Computed values

Calculations on an In atom (neighbours O at 2.02, 2.15, 2.18, 2.18, 2.24 and 2.25 Å; nearest metal In at 3.13 Å; 5.2 Å from the defect) at an O vacancy holding one H (charge 0; as H on metal; the missing O was bonded to 3 Ga; nearest metals Ga at 1.8 Å, In at 2.0 Å, Ga at 2.7 Å, Ga at 3.3 Å and Ga at 3.4 Å) in amorphous indium gallium oxide with an atomic In:Ga ratio of 1:1 with r2SCAN (remark: not checked against measurements; a learned potential made the glass; this method's Ga and In couplings were 30 to 70% too small in two measured radicals; the isotropic part lacks core polarization; this form is never the stable one in HSE06) yield an isotropic hyperfine constant A_iso of ¹¹⁵In of 53.9 MHz, a ¹¹⁵In A-tensor principal value (smallest by absolute value) of 51.5 MHz, an intermediate-magnitude principal value of the ¹¹⁵In hyperfine tensor of 51.7 MHz and a principal hyperfine parameter A_ii of ¹¹⁵In (largest in magnitude) of 58.4 MHz.
With r2SCAN, we obtain for an In atom (neighbours O at 2.16, 2.16, 2.20, 2.22, 2.23 and 2.31 Å; nearest metal Zn at 3.05 Å; 5.56 Å from the defect) at an O vacancy (charge +1; the missing O was bonded to 4 Zn; nearest metals Zn at 2.0 Å, Zn at 2.1 Å, Zn at 2.2 Å, Zn at 3.2 Å and Zn at 3.3 Å) in amorphous In-Ga-Zn oxide (In:Ga:Zn = 1:1:4) (remark: not checked against measurements; a learned potential made the glass; this method's Ga and In couplings were 30 to 70% too small in two measured radicals; the isotropic part lacks core polarization; this form is never the stable one in HSE06) an isotropic hyperfine constant A_iso of ¹¹⁵In of 85.8 MHz, a ¹¹⁵In A-tensor principal value (smallest by absolute value) of 83.9 MHz, an intermediate-magnitude principal value of the ¹¹⁵In hyperfine tensor of 84.1 MHz and a principal hyperfine parameter A_ii of ¹¹⁵In (largest in magnitude) of 89.5 MHz.
Calculations on an In atom (neighbours O at 2.07, 2.09, 2.11, 2.13 and 2.36 Å; nearest metal In at 3.26 Å; 1.96 Å from the defect) at an O vacancy holding one H (charge 0; as H on metal; the missing O was bonded to 4 In; nearest metals In at 1.9 Å, In at 2.0 Å, In at 2.4 Å, In at 3.8 Å and In at 3.8 Å) in amorphous In-Ga oxide (In:Ga = 3:1) with LAK on r²SCAN geometries (remark: not checked against measurements; a learned potential made the glass; it may ionize in a larger cell; the isotropic part lacks core polarization; this form is never the stable one in HSE06) yield an isotropic hyperfine constant A_iso of ¹¹⁵In of 405 MHz, a ¹¹⁵In A-tensor principal value (smallest by absolute value) of 383 MHz, an intermediate-magnitude principal value of the ¹¹⁵In hyperfine tensor of 387 MHz and a principal hyperfine parameter A_ii of ¹¹⁵In (largest in magnitude) of 445 MHz.
With r2SCAN, we obtain for an In atom (neighbours O at 2.16, 2.20, 2.22, 2.23, 2.39 and 2.42 Å; nearest metal Ga at 3.15 Å; 2.05 Å from the defect) at an O vacancy (charge +1; the missing O was bonded to 1 In, 1 Ga and 1 Zn; nearest metals Ga at 1.9 Å, In at 2.1 Å, Zn at 2.2 Å, Ga at 3.6 Å and Ga at 3.7 Å) in a-InGaZnO₄ (cooling rate 3 K/ps) (remark: not checked against measurements; a learned potential made the glass; this method's Ga and In couplings were 30 to 70% too small in two measured radicals; the isotropic part lacks core polarization; this form is never the stable one in HSE06) an isotropic hyperfine constant A_iso of ¹¹⁵In of 272 MHz, a ¹¹⁵In A-tensor principal value (smallest by absolute value) of 261 MHz, an intermediate-magnitude principal value of the ¹¹⁵In hyperfine tensor of 262 MHz and a principal hyperfine parameter A_ii of ¹¹⁵In (largest in magnitude) of 292 MHz.
With HSE06 on r²SCAN geometries, we obtain for an In atom (neighbours O at 2.06, 2.08, 2.18, 2.20 and 2.37 Å; nearest metal Zn at 3.25 Å; 4.43 Å from the defect) at an O vacancy (charge +1; the missing O was bonded to 2 In and 2 Ga; nearest metals Ga at 1.8 Å, Ga at 2.1 Å, In at 2.2 Å, In at 2.5 Å and Zn at 3.3 Å) in amorphous multicomponent oxide with In, Ga and Zn cations in a mole ratio of 2:3:1 (remark: not checked against measurements; a learned potential made the glass; this method's Ga and In couplings were 30 to 70% too small in two measured radicals; the isotropic part lacks core polarization; this form is never the stable one in HSE06) an isotropic hyperfine constant A_iso of ¹¹⁵In of 119 MHz, a ¹¹⁵In A-tensor principal value (smallest by absolute value) of 115 MHz, an intermediate-magnitude principal value of the ¹¹⁵In hyperfine tensor of 115 MHz and a principal hyperfine parameter A_ii of ¹¹⁵In (largest in magnitude) of 127 MHz.
Calculations on an In atom (neighbours O at 2.11, 2.11, 2.13, 2.21 and 2.28 Å; nearest metal Ga at 3.08 Å; 5.36 Å from the defect) at an O vacancy (charge +1; the missing O was bonded to 3 Ga; nearest metals Ga at 1.8 Å, Ga at 2.4 Å, Ga at 2.8 Å, Ga at 2.9 Å and Ga at 3.1 Å) in amorphous multicomponent oxide with In, Ga and Zn cations in a mole ratio of 1:4:1 with r2SCAN (remark: not checked against measurements; a learned potential made the glass; this method's Ga and In couplings were 30 to 70% too small in two measured radicals; the isotropic part lacks core polarization; this form is never the stable one in HSE06) yield an isotropic hyperfine constant A_iso of ¹¹⁵In of 40.8 MHz, a ¹¹⁵In A-tensor principal value (smallest by absolute value) of 39.0 MHz, an intermediate-magnitude principal value of the ¹¹⁵In hyperfine tensor of 39.2 MHz and a principal hyperfine parameter A_ii of ¹¹⁵In (largest in magnitude) of 44.0 MHz.
Calculations on an In atom (neighbours O at 2.16, 2.21, 2.22, 2.24, 2.25 and 2.29 Å; nearest metal Ga at 3.13 Å; 4.91 Å from the defect) at an O vacancy (charge +1; the missing O was bonded to 1 In, 1 Ga and 1 Zn; nearest metals Zn at 1.7 Å, Ga at 2.0 Å, In at 2.2 Å, Ga at 2.8 Å and Zn at 3.5 Å) in amorphous multicomponent oxide with In, Ga and Zn cations in a mole ratio of 2:1:1 with HSE06 on r²SCAN geometries (remark: not checked against measurements; a learned potential made the glass; it may ionize in a larger cell; this method's Ga and In couplings were 30 to 70% too small in two measured radicals; the isotropic part lacks core polarization; this form is never the stable one in HSE06) yield an isotropic hyperfine constant A_iso of ¹¹⁵In of 44.7 MHz, a ¹¹⁵In A-tensor principal value (smallest by absolute value) of 43.2 MHz, an intermediate-magnitude principal value of the ¹¹⁵In hyperfine tensor of 43.5 MHz and a principal hyperfine parameter A_ii of ¹¹⁵In (largest in magnitude) of 47.4 MHz.
With HSE06 on r²SCAN geometries, we obtain for an In atom (neighbours O at 2.05, 2.09, 2.17, 2.17 and 2.28 Å; nearest metal In at 2.92 Å; 2.22 Å from the defect) at an O vacancy (charge +1; the missing O was bonded to 3 In; nearest metals In at 2.0 Å, In at 2.2 Å, In at 2.8 Å, Ga at 3.3 Å and Ga at 3.9 Å) in amorphous multicomponent oxide with In, Ga and Zn cations in a mole ratio of 1:2:1 (remark: not checked against measurements; a learned potential made the glass; this method's Ga and In couplings were 30 to 70% too small in two measured radicals; the isotropic part lacks core polarization; this form is never the stable one in HSE06) an isotropic hyperfine constant A_iso of ¹¹⁵In of 1117 MHz, a ¹¹⁵In A-tensor principal value (smallest by absolute value) of 1062 MHz, an intermediate-magnitude principal value of the ¹¹⁵In hyperfine tensor of 1065 MHz and a principal hyperfine parameter A_ii of ¹¹⁵In (largest in magnitude) of 1222 MHz.
With LAK on r²SCAN geometries, we obtain for an In atom (neighbours O at 2.05, 2.14, 2.20, 2.21 and 2.32 Å; nearest metal Zn at 3.02 Å; 2.32 Å from the defect) at an O vacancy (charge +1; the missing O was bonded to 1 In, 1 Ga and 1 Zn; nearest metals Ga at 2.0 Å, Zn at 2.2 Å, In at 2.3 Å, In at 2.9 Å and Zn at 3.2 Å) in amorphous multicomponent oxide with In, Ga and Zn cations in a mole ratio of 2:1:3 (remark: not checked against measurements; a learned potential made the glass; the isotropic part lacks core polarization; this form is never the stable one in HSE06) an isotropic hyperfine constant A_iso of ¹¹⁵In of 132 MHz, a ¹¹⁵In A-tensor principal value (smallest by absolute value) of 125 MHz, an intermediate-magnitude principal value of the ¹¹⁵In hyperfine tensor of 125 MHz and a principal hyperfine parameter A_ii of ¹¹⁵In (largest in magnitude) of 147 MHz.
With HSE06 on r²SCAN geometries, we obtain for an In atom (neighbours O at 2.11, 2.14, 2.21, 2.24, 2.31 and 2.40 Å; nearest metal Zn at 2.90 Å; 3.91 Å from the defect) at an O vacancy (charge +1; the missing O was bonded to 2 In and 2 Zn; nearest metals Zn at 2.0 Å, In at 2.1 Å, In at 2.3 Å, Zn at 2.4 Å and In at 3.2 Å) in amorphous In-Ga-Zn oxide (In:Ga:Zn = 1:1:2) (remark: not checked against measurements; a learned potential made the glass; this method's Ga and In couplings were 30 to 70% too small in two measured radicals; the isotropic part lacks core polarization; this form is never the stable one in HSE06) an isotropic hyperfine constant A_iso of ¹¹⁵In of 101 MHz, a ¹¹⁵In A-tensor principal value (smallest by absolute value) of 100 MHz, an intermediate-magnitude principal value of the ¹¹⁵In hyperfine tensor of 100 MHz and a principal hyperfine parameter A_ii of ¹¹⁵In (largest in magnitude) of 104 MHz.
Calculations on an In atom (neighbours O at 2.11, 2.11, 2.18, 2.22, 2.24 and 2.28 Å; nearest metal Zn at 3.13 Å; 4.56 Å from the defect) at interstitial H (charge 0; as H on metal; nearest metals Zn at 1.8 Å, In at 2.0 Å, In at 2.7 Å, Zn at 2.9 Å and Zn at 3.6 Å) in amorphous multicomponent oxide with In, Ga and Zn cations in a mole ratio of 5:1:3 with HSE06 on r²SCAN geometries (remark: a learned potential made the glass; the structure isn't a minimum in HSE06; this method's Ga and In couplings were 30 to 70% too small in two measured radicals; the isotropic part lacks core polarization; this form is never the stable one in HSE06) yield an isotropic hyperfine constant A_iso of ¹¹⁵In of -39.4 MHz, a ¹¹⁵In A-tensor principal value (smallest by absolute value) of -30.4 MHz, an intermediate-magnitude principal value of the ¹¹⁵In hyperfine tensor of -43.3 MHz and a principal hyperfine parameter A_ii of ¹¹⁵In (largest in magnitude) of -44.5 MHz.
With LAK on r²SCAN geometries, we obtain for an In atom (neighbours O at 2.08, 2.09, 2.12, 2.28 and 2.38 Å; nearest metal In at 3.29 Å; 4.12 Å from the defect) at an O vacancy (charge +1; the missing O was bonded to 4 In; nearest metals In at 1.9 Å, In at 2.2 Å, In at 2.3 Å, In at 2.6 Å and In at 3.6 Å) in amorphous In2O3 (remark: not checked against measurements; a learned potential made the glass; it may ionize in a larger cell; the isotropic part lacks core polarization; this form is never the stable one in HSE06) an isotropic hyperfine constant A_iso of ¹¹⁵In of 161 MHz, a ¹¹⁵In A-tensor principal value (smallest by absolute value) of 160 MHz, an intermediate-magnitude principal value of the ¹¹⁵In hyperfine tensor of 161 MHz and a principal hyperfine parameter A_ii of ¹¹⁵In (largest in magnitude) of 162 MHz.
With r2SCAN, we obtain for an In atom (neighbours O at 2.13, 2.13, 2.14, 2.23, 2.24 and 2.35 Å; nearest metal Zn at 2.98 Å; 3.66 Å from the defect) at interstitial H (charge 0; as H on metal; nearest metals Zn at 1.7 Å, Zn at 1.8 Å, In at 2.8 Å, Zn at 2.9 Å and Zn at 3.3 Å) in amorphous indium zinc oxide with an atomic In:Zn ratio of 1:2 (remark: a learned potential made the glass; the structure isn't a minimum in HSE06; this method's Ga and In couplings were 30 to 70% too small in two measured radicals; the isotropic part lacks core polarization; this form is never the stable one in HSE06) an isotropic hyperfine constant A_iso of ¹¹⁵In of -64.9 MHz, a ¹¹⁵In A-tensor principal value (smallest by absolute value) of -64.5 MHz, an intermediate-magnitude principal value of the ¹¹⁵In hyperfine tensor of -65.1 MHz and a principal hyperfine parameter A_ii of ¹¹⁵In (largest in magnitude) of -65.3 MHz.
Calculations on an In atom (neighbours O at 2.11, 2.11, 2.11, 2.23, 2.26 and 2.30 Å; nearest metal Ga at 3.02 Å; 5.13 Å from the defect) at an O vacancy (charge +1; the missing O was bonded to 2 In and 1 Ga; nearest metals Ga at 2.0 Å, In at 2.3 Å, In at 2.7 Å, Zn at 3.6 Å and Ga at 3.8 Å) in amorphous multicomponent oxide with In, Ga and Zn cations in a mole ratio of 10:1:1 with LAK on r²SCAN geometries (remark: not checked against measurements; a learned potential made the glass; the isotropic part lacks core polarization; this form is never the stable one in HSE06) yield an isotropic hyperfine constant A_iso of ¹¹⁵In of 51.3 MHz, a ¹¹⁵In A-tensor principal value (smallest by absolute value) of 48.2 MHz, an intermediate-magnitude principal value of the ¹¹⁵In hyperfine tensor of 48.5 MHz and a principal hyperfine parameter A_ii of ¹¹⁵In (largest in magnitude) of 57.2 MHz.
Calculations on an In atom (neighbours O at 2.09, 2.12, 2.16, 2.22 and 2.58 Å; nearest metal Zn at 3.00 Å; 2.09 Å from the defect) with the most spin in its sphere at an O vacancy (charge +1; the missing O was bonded to 3 In and 1 Zn; nearest metals Zn at 1.8 Å, In at 2.1 Å, In at 2.1 Å, In at 2.9 Å and In at 3.1 Å) in amorphous indium zinc oxide with an atomic In:Zn ratio of 1:1 with HSE06 on r²SCAN geometries (remark: not checked against measurements; a learned potential made the glass; it may ionize in a larger cell; this method's Ga and In couplings were 30 to 70% too small in two measured radicals; the isotropic part lacks core polarization; this form is never the stable one in HSE06) yield an isotropic hyperfine constant A_iso of ¹¹⁵In of 1671 MHz, a ¹¹⁵In A-tensor principal value (smallest by absolute value) of 1616 MHz, an intermediate-magnitude principal value of the ¹¹⁵In hyperfine tensor of 1621 MHz and a principal hyperfine parameter A_ii of ¹¹⁵In (largest in magnitude) of 1777 MHz.
With LAK on r²SCAN geometries, we obtain for an In atom (neighbours O at 2.12, 2.17, 2.18, 2.22, 2.29 and 2.56 Å; nearest metal Zn at 3.09 Å; 3.07 Å from the defect) at interstitial H (charge 0; as H on metal; nearest metals In at 2.4 Å, Zn at 2.7 Å, Zn at 2.8 Å, Zn at 3.0 Å and In at 3.1 Å) in amorphous multicomponent oxide with In, Ga and Zn cations in a mole ratio of 3:1:2 (remark: a learned potential made the glass; the structure isn't a minimum in HSE06; the isotropic part lacks core polarization; this form is never the stable one in HSE06) an isotropic hyperfine constant A_iso of ¹¹⁵In of -28.0 MHz, a ¹¹⁵In A-tensor principal value (smallest by absolute value) of -27.1 MHz, an intermediate-magnitude principal value of the ¹¹⁵In hyperfine tensor of -27.8 MHz and a principal hyperfine parameter A_ii of ¹¹⁵In (largest in magnitude) of -29.0 MHz.
Calculations on an In atom (neighbours O at 2.09, 2.10 and 2.13 Å; nearest metal Zn at 3.06 Å; 2.38 Å from the defect) with the most spin in its sphere at an O vacancy holding two H (charge +1; as one H on metal and a hydroxyl; the missing O was bonded to 2 In and 1 Ga; nearest metals Ga at 1.9 Å, In at 2.4 Å, In at 2.5 Å, Zn at 3.2 Å and Zn at 3.7 Å) in amorphous multicomponent oxide with In, Ga and Zn cations in a mole ratio of 5:1:6 with r2SCAN (remark: not checked against measurements; a learned potential made the glass; this method's Ga and In couplings were 30 to 70% too small in two measured radicals; the isotropic part lacks core polarization; this form is never the stable one in HSE06) yield an isotropic hyperfine constant A_iso of ¹¹⁵In of 6473 MHz, a ¹¹⁵In A-tensor principal value (smallest by absolute value) of 6368 MHz, an intermediate-magnitude principal value of the ¹¹⁵In hyperfine tensor of 6371 MHz and a principal hyperfine parameter A_ii of ¹¹⁵In (largest in magnitude) of 6682 MHz.
With HSE06 on r²SCAN geometries, we obtain for an In atom (neighbours O at 2.08, 2.11, 2.11, 2.11 and 2.35 Å; nearest metal Ga at 3.17 Å; 2.85 Å from the defect) at an O vacancy holding two H (charge +1; as two H on metals; the missing O was bonded to 1 In and 3 Ga; nearest metals Ga at 2.1 Å, Ga at 2.3 Å, In at 2.3 Å, Ga at 2.9 Å and In at 3.6 Å) in amorphous indium gallium oxide with an atomic In:Ga ratio of 1:5 (remark: a learned potential made the glass; the structure isn't a minimum in HSE06; this method's Ga and In couplings were 30 to 70% too small in two measured radicals; the isotropic part lacks core polarization; this form is never the stable one in HSE06) an isotropic hyperfine constant A_iso of ¹¹⁵In of -47.5 MHz, a ¹¹⁵In A-tensor principal value (smallest by absolute value) of -46.5 MHz, an intermediate-magnitude principal value of the ¹¹⁵In hyperfine tensor of -47.0 MHz and a principal hyperfine parameter A_ii of ¹¹⁵In (largest in magnitude) of -49.0 MHz.
With r2SCAN, we obtain for an In atom (neighbours O at 2.07, 2.13, 2.14, 2.16 and 2.18 Å; nearest metal Ga at 3.06 Å; 4.21 Å from the defect) at an O vacancy (charge +1; the missing O was bonded to 1 Ga and 3 Zn; nearest metals Zn at 1.8 Å, Zn at 2.1 Å, Zn at 2.3 Å, Ga at 2.7 Å and Zn at 2.9 Å) in amorphous multicomponent oxide with In, Ga and Zn cations in a mole ratio of 1:3:6 (remark: not checked against measurements; a learned potential made the glass; this method's Ga and In couplings were 30 to 70% too small in two measured radicals; the isotropic part lacks core polarization; this form is never the stable one in HSE06) an isotropic hyperfine constant A_iso of ¹¹⁵In of 36.2 MHz, a ¹¹⁵In A-tensor principal value (smallest by absolute value) of 35.3 MHz, an intermediate-magnitude principal value of the ¹¹⁵In hyperfine tensor of 35.8 MHz and a principal hyperfine parameter A_ii of ¹¹⁵In (largest in magnitude) of 37.4 MHz.
Calculations on an In atom (neighbours O at 2.10, 2.15, 2.19, 2.23, 2.25 and 2.27 Å; nearest metal Ga at 2.99 Å; 4.2 Å from the defect) at an O vacancy (charge +1; the missing O was bonded to 4 In; nearest metals In at 2.1 Å, In at 2.1 Å, In at 2.4 Å, In at 2.4 Å and Ga at 3.8 Å) in amorphous indium gallium oxide with an atomic In:Ga ratio of 2:1 with LAK on r²SCAN geometries (remark: not checked against measurements; a learned potential made the glass; it may ionize in a larger cell; the isotropic part lacks core polarization) yield an isotropic hyperfine constant A_iso of ¹¹⁵In of 77.0 MHz, a ¹¹⁵In A-tensor principal value (smallest by absolute value) of 74.0 MHz, an intermediate-magnitude principal value of the ¹¹⁵In hyperfine tensor of 75.0 MHz and a principal hyperfine parameter A_ii of ¹¹⁵In (largest in magnitude) of 83.0 MHz.
With HSE06 on r²SCAN geometries, we obtain for an In atom (neighbours O at 2.01, 2.04, 2.12 and 2.14 Å; nearest metal Zn at 2.90 Å; 4.53 Å from the defect) at an O vacancy (charge +1; the missing O was bonded to 1 In, 1 Ga and 2 Zn; nearest metals Ga at 1.8 Å, In at 2.3 Å, Zn at 2.3 Å, Zn at 2.5 Å and Zn at 3.4 Å) in amorphous In-Ga-Zn oxide (In:Ga:Zn = 4:1:1) (remark: not checked against measurements; a learned potential made the glass; it may ionize in a larger cell; this method's Ga and In couplings were 30 to 70% too small in two measured radicals; the isotropic part lacks core polarization; this form is never the stable one in HSE06) an isotropic hyperfine constant A_iso of ¹¹⁵In of 100 MHz, a ¹¹⁵In A-tensor principal value (smallest by absolute value) of 97.0 MHz, an intermediate-magnitude principal value of the ¹¹⁵In hyperfine tensor of 97.0 MHz and a principal hyperfine parameter A_ii of ¹¹⁵In (largest in magnitude) of 106 MHz.
With r2SCAN, we obtain for an In atom (neighbours O at 2.02, 2.07, 2.18 and 2.42 Å; nearest metal In at 3.15 Å; 2.07 Å from the defect) with the most spin in its sphere at an O vacancy (charge +1; the missing O was bonded to 4 In; nearest metals In at 1.9 Å, In at 2.1 Å, In at 2.3 Å, In at 2.8 Å and Zn at 3.8 Å) in amorphous multicomponent oxide with In, Ga and Zn cations in a mole ratio of 3:1:1 (remark: not checked against measurements; a learned potential made the glass; the structure isn't a minimum in HSE06; this method's Ga and In couplings were 30 to 70% too small in two measured radicals; the isotropic part lacks core polarization; this form is never the stable one in HSE06) an isotropic hyperfine constant A_iso of ¹¹⁵In of 2011 MHz, a ¹¹⁵In A-tensor principal value (smallest by absolute value) of 1942 MHz, an intermediate-magnitude principal value of the ¹¹⁵In hyperfine tensor of 1943 MHz and a principal hyperfine parameter A_ii of ¹¹⁵In (largest in magnitude) of 2148 MHz.
With r2SCAN, we obtain for an In atom (neighbours O at 2.10, 2.15, 2.15, 2.16 and 2.22 Å; nearest metal Zn at 2.99 Å; 4.89 Å from the defect) at an O vacancy (charge +1; the missing O was bonded to 1 In and 3 Zn; nearest metals Zn at 2.0 Å, Zn at 2.2 Å, In at 2.4 Å, Zn at 2.8 Å and Zn at 3.4 Å) in amorphous indium zinc oxide with an atomic In:Zn ratio of 1:3 (remark: not checked against measurements; a learned potential made the glass; it may ionize in a larger cell; this method's Ga and In couplings were 30 to 70% too small in two measured radicals; the isotropic part lacks core polarization; this form is never the stable one in HSE06) an isotropic hyperfine constant A_iso of ¹¹⁵In of 74.5 MHz, a ¹¹⁵In A-tensor principal value (smallest by absolute value) of 74.2 MHz, an intermediate-magnitude principal value of the ¹¹⁵In hyperfine tensor of 74.5 MHz and a principal hyperfine parameter A_ii of ¹¹⁵In (largest in magnitude) of 74.8 MHz.
With LAK on r²SCAN geometries, we obtain for an In atom (neighbours O at 2.12, 2.18, 2.22, 2.25 and 2.30 Å; nearest metal Zn at 2.88 Å; 1.95 Å from the defect) with the most spin in its sphere at an O vacancy (charge +1; the missing O was bonded to 1 In and 2 Zn; nearest metals Zn at 1.8 Å, In at 2.0 Å, Zn at 2.3 Å, In at 3.1 Å and In at 3.6 Å) in amorphous indium zinc oxide with an atomic In:Zn ratio of 5:1 (remark: not checked against measurements; a learned potential made the glass; it may ionize in a larger cell; the isotropic part lacks core polarization; this form is never the stable one in HSE06) an isotropic hyperfine constant A_iso of ¹¹⁵In of 2054 MHz, a ¹¹⁵In A-tensor principal value (smallest by absolute value) of 1977 MHz, an intermediate-magnitude principal value of the ¹¹⁵In hyperfine tensor of 1981 MHz and a principal hyperfine parameter A_ii of ¹¹⁵In (largest in magnitude) of 2203 MHz.